* dimerized Si(100)-(2×1) surface saturated with one H atom per dimer atom, RuO4 adsorbed, cell footprint 1.18 nm²: r2SCAN+rVV10 (remark: a lower, reacted state exists; an electron probably moves on adsorption) closest approach of the molecule's O to any surface Si atom 2.93 Å
* bare C54-phase TiSi2(001), butylphosphonic acid adsorbed, cell footprint 1.57 nm²: r2SCAN+rVV10 (remark: the slab has a lower form) closest approach of the molecule's O to any surface Si atom 1.76 Å, closest approach of the molecule's O to any surface Ti atom 2.07 Å, closest approach of the molecule's P to any surface Si atom 2.36 Å, largest P-O bond stretch on adsorption 19 %, adsorbate net charge from Bader analysis -1.52 e